InHg [R3̄m, No. 166], (0001) in-plane biaxial strain of -2.4%; DFT (PBEsol); density of states within about 0.2 eV of the Fermi energy: 0.390 states/eV per atom; mean carrier speed at the Fermi energy: 13.17 10⁵ m/s; strain energy: 5.852 meV atom⁻¹; mean biaxial stress (tension positive): -1.644 GPa